First-principles data

compound	space group	system	functional	result
Li2RaGeSe4	I-42m	-	DFT (PBEsol)	shear modulus (VRH average) 17.09 GPa; VRH Young's modulus 44.24 GPa; c11 61.87 GPa; c12 31.05 GPa; c13 24.48 GPa
V3Si5C8	P3m1	on the lattice of Ta3Si5C8	DFT (PBEsol)	mean nearest-neighbour (NN) spacing 1.949 Å; ⟨d⟩ from the V site to its 4 NNs 2.009 Å